HfSi2 (Cmcm), Hf on Si's site, site of multiplicity 4 and symmetry m2m, lowest such form found by r²SCAN + dilute-defect thermodynamics (remark: not checked against measurements) → E_f^eff (300 °C, stoichiometric) 3.42 eV, E_f^eff (300 °C, 0.2 at.% excess Hf) 1.53 eV, E_f^eff (300 °C, 0.2 at.% excess Si) 4.36 eV
Ru2Si (Pnma), Ru on Si's site paired with interstitial Si, lowest such form found by RPBE + dilute-defect thermodynamics (remark: not checked against measurements) → E_f^eff (300 °C, stoichiometric) 3.30 eV, E_f^eff (300 °C, 0.2 at.% excess Ru) 2.97 eV, E_f^eff (300 °C, 0.2 at.% excess Si) 3.64 eV
AlPd (P213, #198), Al_Pd–Pd_i defect pair, lowest such form found by RPBE + dilute-defect thermodynamics (remark: not checked against measurements) → E_f^eff (300 °C, stoichiometric) 3.41 eV, E_f^eff (300 °C, 0.2 at.% excess Al) 2.69 eV, E_f^eff (300 °C, 0.2 at.% excess Pd) 4.13 eV
W5Si3 (I4/mcm, #140), interstitial tungsten (W_i), in an open site, not as a dumbbell, lowest such form found by RPBE + dilute-defect thermodynamics (remark: not checked against measurements) → E_f^eff (300 °C, stoichiometric) 5.48 eV, E_f^eff (300 °C, 0.2 at.% excess Si) 5.84 eV, E_f^eff (300 °C, 0.2 at.% excess W) 5.35 eV
Al3Ni2 (P-3m1, #164), vacant aluminum site (VAl), site of multiplicity 1 and symmetry -3m. by RPBE + dilute-defect thermodynamics (remark: the same calculation in r2SCAN missed its lab check on diffusion in compounds) → E_f^eff (300 °C, stoichiometric) 2.59 eV, E_f^eff (300 °C, 0.2 at.% excess Al) 2.79 eV, E_f^eff (300 °C, 0.2 at.% excess Ni) 2.24 eV
Al2Cu (I4/mcm, #140), Al_Cu–Cu_i defect pair, lowest such form found by r²SCAN + dilute-defect thermodynamics (remark: not checked against measurements) → E_f^eff (300 °C, stoichiometric) 1.56 eV, E_f^eff (300 °C, 0.2 at.% excess Al) 1.33 eV, E_f^eff (300 °C, 0.2 at.% excess Cu) 1.79 eV
Al3Pd2 (P-3m1, #164), interstitial aluminum (Al_i), in an open site, not as a dumbbell, lowest such form found by RPBE + dilute-defect thermodynamics (remark: not checked against measurements) → E_f^eff (300 °C, stoichiometric) 0.53 eV, E_f^eff (300 °C, 0.2 at.% excess Al) 0.33 eV, E_f^eff (300 °C, 0.2 at.% excess Pd) 0.87 eV
Ni2Si (Pnma, #62), interstitial silicon (Si_i), Si-Si dumbbell on Si's site, oriented about ⟨201⟩ by PBEsol + dilute-defect thermodynamics (remark: not checked against measurements) → E_f^eff (300 °C, stoichiometric) 4.78 eV, E_f^eff (300 °C, 0.2 at.% excess Ni) 5.39 eV, E_f^eff (300 °C, 0.2 at.% excess Si) 3.19 eV
LuAl2 (Fd-3m, #227), aluminum-on-lutetium antisite (AlLu) by RPBE + dilute-defect thermodynamics (remark: not checked against measurements) → E_f^eff (300 °C, stoichiometric) 1.46 eV, E_f^eff (300 °C, 0.2 at.% excess Al) 0.00 eV, E_f^eff (300 °C, 0.2 at.% excess Lu) 2.91 eV
LiAl3 (Pm-3m, #221), vacant aluminum site (VAl) by RPBE + dilute-defect thermodynamics (remark: the same calculation in r2SCAN missed its lab check on diffusion in compounds) → E_f^eff (300 °C, stoichiometric) 0.87 eV, E_f^eff (300 °C, 0.2 at.% excess Al) 0.88 eV, E_f^eff (300 °C, 0.2 at.% excess Li) 0.85 eV
AlOs (Pm-3m, #221), aluminum-on-osmium antisite (AlOs) by r²SCAN + dilute-defect thermodynamics (remark: not checked against measurements; uses lower magnetic states in which it wasn't relaxed) → E_f^eff (300 °C, stoichiometric) 1.00 eV, E_f^eff (300 °C, 0.2 at.% excess Al) 0.00 eV, E_f^eff (300 °C, 0.2 at.% excess Os) 2.01 eV
Al3Pt2 (P-3m1, #164), aluminum-on-platinum antisite (AlPt) by r²SCAN + dilute-defect thermodynamics (remark: not checked against measurements) → E_f^eff (300 °C, stoichiometric) 1.84 eV, E_f^eff (300 °C, 0.2 at.% excess Al) 0.00 eV, E_f^eff (300 °C, 0.2 at.% excess Pt) 4.32 eV
ZrAl3 (I4/mmm, #139), zirconium-on-aluminum antisite (ZrAl), site of multiplicity 4 and symmetry 4mm, D023 structure by PBEsol + dilute-defect thermodynamics (remark: not checked against measurements) → E_f^eff (300 °C, stoichiometric) 1.58 eV, E_f^eff (300 °C, 0.2 at.% excess Al) 3.47 eV, E_f^eff (300 °C, 0.2 at.% excess Zr) 0.00 eV
Ta2Si (I4/mcm, #140), interstitial silicon (Si_i), in an open site, not as a dumbbell, lowest such form found by r²SCAN + dilute-defect thermodynamics (remark: not checked against measurements) → E_f^eff (300 °C, stoichiometric) 5.33 eV, E_f^eff (300 °C, 0.2 at.% excess Si) 3.52 eV, E_f^eff (300 °C, 0.2 at.% excess Ta) 7.76 eV
OsSi (Pm-3m), Os vacancy by r²SCAN + dilute-defect thermodynamics (remark: this method missed its lab check on diffusion in compounds; uses lower magnetic states in which it wasn't relaxed) → E_f^eff (300 °C, stoichiometric) 0.89 eV, E_f^eff (300 °C, 0.2 at.% excess Os) 1.78 eV, E_f^eff (300 °C, 0.2 at.% excess Si) 0.00 eV
YAl3 (P63/mmc, #194), interstitial yttrium (Y_i), Y-Al dumbbell on Al's site, oriented about ⟨1-10⟩ by r²SCAN + dilute-defect thermodynamics (remark: not checked against measurements) → E_f^eff (300 °C, stoichiometric) 5.36 eV, E_f^eff (300 °C, 0.2 at.% excess Al) 6.58 eV, E_f^eff (300 °C, 0.2 at.% excess Y) 3.12 eV